rev-vdW-DF2 run on bare (0001) surface of α-Al2O3, ordered monolayer of the thiol C2H6S (R-SH → RS* + H*, R = ethyl, H* on a surface anion), 2.56 molecules per nm², 1 per cell (remark: not checked against measurements) finished: reaction energy per molecule (from the uncoated surface and the gas, negative if favourable) = -1.57 eV, reaction energy per area (from the uncoated surface and the gas, negative if favourable) = -4.0 eV/nm²
r2SCAN+rVV10 on rev-vdW-DF2 geometries run on bare Cu(100) substrate, ordered monolayer of the alkyne C10H18 (R-C≡CH → RCC* + ½ H2, R = octyl), 3.94 molecules per nm², 1 per cell (remark: not checked against measurements) finished: reaction energy per molecule (from the uncoated surface and the gas, negative if favourable) = -2.05 eV, work function of the uncoated surface = 4.69 eV